Q: What does PBEsol give for Zn₂BiNbN₄ (Pm, monoclinic) (remark: doubtful)?
A: The min. N–1NN distance is 1.814 Å.

Task: estimate the PBEsol result for Ge₂SiN₄ (Pm, monoclinic).
Answer: min. N–1NN distance 1.737 Å and longest N bond length in the first coordination shell 1.874 Å

Task: estimate the PBEsol result for InGaAlN₃ (Cm, monoclinic).
Answer: min. N–1NN distance 1.869 Å and longest N bond length in the first coordination shell 2.147 Å

Task: estimate the PBE result for Ta₅NbN₆ (Cm, monoclinic).
Answer: min. N–1NN distance 2.049 Å and longest N bond length in the first coordination shell 2.188 Å

Task: estimate the PBE result for ScAlN₂ (C2/m, monoclinic).
Answer: min. N–1NN distance 2.057 Å and longest N bond length in the first coordination shell 2.282 Å

Q: What does PBEsol give for In₂GaAl₃N₆ (Cm, monoclinic)?
A: The min. N–1NN distance is 1.887 Å and the longest N bond length in the first coordination shell is 2.167 Å.

Q: What does PBE give for GeSiN₂O (Cm, monoclinic)?
A: The min. N–1NN distance is 1.725 Å and the longest N bond length in the first coordination shell is 1.852 Å.

Q: What does PBE give for Sc3InN4 (C2/m)?
A: The min. N–1NN distance is 2.221 Å and the longest N bond length in the first coordination shell is 2.346 Å.

Q: What does PBEsol give for La₅N₄Sb (C2/m, monoclinic)?
A: The min. N–1NN distance is 2.390 Å and the longest N bond length in the first coordination shell is 2.732 Å.

Q: What does PBEsol give for TiMoN2 (C2/m)?
A: The min. N–1NN distance is 2.115 Å and the longest N bond length in the first coordination shell is 2.169 Å.

Q: What does PBE give for Y₂ScInN₄ (C2/m, monoclinic)?
A: The min. N–1NN distance is 2.321 Å and the longest N bond length in the first coordination shell is 2.439 Å.

Q: What does PBE give for Ga₅AlN₅P (Cm, monoclinic)?
A: The min. N–1NN distance is 1.931 Å and the longest N bond length in the first coordination shell is 2.090 Å.

Q: What does r2SCAN give for NbMo3N4 (P2/m)?
A: The min. N–1NN distance is 2.173 Å and the longest N bond length in the first coordination shell is 2.202 Å.

Q: What does LDA give for Zn₂GeSiN₄ (P2₁, monoclinic)?
A: The min. N–1NN distance is 1.744 Å and the longest N bond length in the first coordination shell is 2.028 Å.

Q: What does PBEsol give for MgGeN2 (P3m1) (at 4 GPa) (remark: doubtful)?
A: The min. N–1NN distance is 1.751 Å.

Q: What does PBE give for Zr₅C₂N₃ (C2/m, monoclinic)?
A: The min. N–1NN distance is 2.307 Å and the longest N bond length in the first coordination shell is 2.353 Å.

Q: What does PBEsol give for ScInN2 (Pm)?
A: The min. N–1NN distance is 2.212 Å and the longest N bond length in the first coordination shell is 2.339 Å.

Task: estimate the PBEsol result for WMoN₃F₃ (Cm, monoclinic).
Answer: min. N–1NN distance 1.701 Å and longest N bond length in the first coordination shell 1.851 Å

Q: What does PBE give for beta-TaNO?
A: The min. N–1NN distance is 2.062 Å and the longest N bond length in the first coordination shell is 2.179 Å.

Q: What does PBE give for HfZr₅N₆ (C2/m, monoclinic)?
A: The min. N–1NN distance is 2.263 Å and the longest N bond length in the first coordination shell is 2.312 Å.

Q: What does PBEsol give for GeSi₂N₄ (Pm, monoclinic)?
A: The min. N–1NN distance is 1.722 Å and the longest N bond length in the first coordination shell is 1.838 Å.

Task: estimate the r2SCAN result for In₅Al₃N₈ (C2/m, monoclinic).
Answer: min. N–1NN distance 2.107 Å and longest N bond length in the first coordination shell 2.343 Å

Task: estimate the PBEsol result for In4GaAlN6 (Cm).
Answer: min. N–1NN distance 1.917 Å and longest N bond length in the first coordination shell 2.172 Å

Task: estimate the PBE result for TaNbN₂ (C2, monoclinic).
Answer: min. N–1NN distance 2.213 Å and longest N bond length in the first coordination shell 2.276 Å